Calculated properties

| Crystal | Space group | Theory | Result |
|---|---|---|---|
| WFe4Ni | #216 | DFT (r2SCAN) | electrons per atom (filled shells, W 5d) 5.1; band centre from the Fermi level (filled shells, W 5d) -2.99 eV; electrons per atom (filled shells, Fe 3d) 6.8; band centre from the Fermi level (filled shells, Fe 3d) -2.66 eV; electrons per atom (filled shells, Ni 3d) 8.8; band centre from the Fermi level (filled shells, Ni 3d) -1.87 eV |
| Ho2Te5 | #63 | r2SCAN+rVV10 | electrons per atom (filled shells, Ho 5d) 2.0; electrons per atom (filled shells, Te 5s) 1.8; band centre from the Fermi level (filled shells, Te 5s) -11.47 eV; electrons per atom (filled shells, Te 5p) 4.3; band centre from the Fermi level (filled shells, Te 5p) -3.13 eV |
| AgAl(SO4)2 | #12 | DFT (r2SCAN) | electrons per atom (filled shells, O 2p) 4.9; band centre from the valence band top (filled shells, O 2p) -4.22 eV |
| Pd4SbP | #36 | DFT (r2SCAN) | electrons per atom (filled shells, P 3p) 3.5; band centre from the Fermi level (filled shells, P 3p) -5.30 eV |
| Cs2BaCd2S4 | #12 | r2SCAN+rVV10 | electrons per atom (filled shells, S 3p) 5.3; band centre from the valence band top (filled shells, S 3p) -1.35 eV |
| La5CoZn2 | Pbam | DFT (r2SCAN) | electrons per atom (filled shells, La 5d) 2.5; band centre from the Fermi level (filled shells, La 5d) -1.27 eV; electrons per atom (filled shells, La 4f) 0.2; band centre from the Fermi level (filled shells, La 4f) -1.08 eV; electrons per atom (filled shells, Co 3d) 7.9; band centre from the Fermi level (filled shells, Co 3d) -1.79 eV |
| Rb3Li2GaF9 | #164 | DFT (r2SCAN) | electrons per atom (filled shells, Rb 4p) 5.9; band centre from the Fermi level (filled shells, Rb 4p) -6.41 eV; electrons per atom (filled shells, Ga 4s) 0.4; band centre from the Fermi level (filled shells, Ga 4s) -4.82 eV; electrons per atom (filled shells, Ga 4p) 0.6; band centre from the Fermi level (filled shells, Ga 4p) -3.03 eV |
| RbMo2O2F9 | #13 | r2SCAN+rVV10 | electrons per atom (filled shells, Rb 4p) 6.0; band centre from the valence band top (filled shells, Rb 4p) -5.97 eV; electrons per atom (filled shells, Mo 4d) 3.1; band centre from the valence band top (filled shells, Mo 4d) -3.51 eV; electrons per atom (filled shells, O 2p) 4.4; band centre from the valence band top (filled shells, O 2p) -1.03 eV |
| Sr4Fe3O10 | #2 | r2SCAN+U | electrons per atom (filled shells, Fe 3d) 5.7; band centre from the valence band top (filled shells, Fe 3d) -5.77 eV; electrons per atom (filled shells, O 2p) 5.1; band centre from the valence band top (filled shells, O 2p) -2.52 eV |
| Ag2Ga2Se3S | C2 | DFT (r2SCAN) | electrons per atom (filled shells, Ag 4d) 9.9; band centre from the valence band top (filled shells, Ag 4d) -3.14 eV; electrons per atom (filled shells, Ga 4s) 1.0; band centre from the valence band top (filled shells, Ga 4s) -7.62 eV; electrons per atom (filled shells, Ga 4p) 1.7; electrons per atom (filled shells, Se 4p) 4.6 |
| ZnInGa3 | #107 | DFT (r2SCAN) | electrons per atom (filled shells, Zn 3d) 9.9; band centre from the Fermi level (filled shells, Zn 3d) -7.85 eV; electrons per atom (filled shells, In 5s) 1.5; band centre from the Fermi level (filled shells, In 5s) -4.09 eV; electrons per atom (filled shells, In 5p) 1.5; band centre from the Fermi level (filled shells, In 5p) -3.82 eV |
| Zr6ON | #163 | DFT (r2SCAN) | electrons per atom (filled shells, Zr 4d) 2.9; band centre from the Fermi level (filled shells, Zr 4d) -1.65 eV; electrons per atom (filled shells, O 2p) 4.8; band centre from the Fermi level (filled shells, O 2p) -6.92 eV; electrons per atom (filled shells, N 2p) 4.1; band centre from the Fermi level (filled shells, N 2p) -4.90 eV |
| CePt2AlSi | #129 | DFT (r2SCAN) | electrons per atom (filled shells, Al 3p) 2.1; band centre from the Fermi level (filled shells, Al 3p) -3.19 eV; electrons per atom (filled shells, Si 3p) 2.8; band centre from the Fermi level (filled shells, Si 3p) -4.06 eV |
| C8H7NdO9 | #2 | r2SCAN+rVV10 | electrons per atom (filled shells, Nd 5d) 1.1; band centre from the valence band top (filled shells, Nd 5d) -3.97 eV; electrons per atom (filled shells, H 1s) 0.5; band centre from the valence band top (filled shells, H 1s) -5.49 eV; electrons per atom (filled shells, C 2p) 2.2; band centre from the valence band top (filled shells, C 2p) -4.82 eV |
| Ca3Co4Sn4 | #217 | DFT (r2SCAN) | electrons per atom (filled shells, Co 3d) 8.0; band centre from the Fermi level (filled shells, Co 3d) -1.71 eV; electrons per atom (filled shells, Sn 5s) 1.6; band centre from the Fermi level (filled shells, Sn 5s) -7.71 eV; electrons per atom (filled shells, Sn 5p) 3.4; band centre from the Fermi level (filled shells, Sn 5p) -2.64 eV |
| YFe(AsO4)2 | #119 | r2SCAN+U | electrons per atom (filled shells, As 4p) 1.2; band centre from the valence band top (filled shells, As 4p) -4.38 eV; electrons per atom (filled shells, O 2p) 5.0; band centre from the valence band top (filled shells, O 2p) -2.12 eV |